Simulation summary

| formula | symmetry | system | functional | result |
|---|---|---|---|---|
| Ag2Sc | - | thin (001)-oriented layer, approximately 14 Å thick, with Zn on the outermost Ag sites | DFT-LDA | near-Fermi-level density of states (DOS, window half-width ≈ 0.2 eV) 0.763 states/eV per atom |
| FeNaAs(100) surface | P4/nmm | film 3.9 angstroms in thickness | MACE-MPA-0 (machine-learned potential) | surface energy 0.73 J/m² |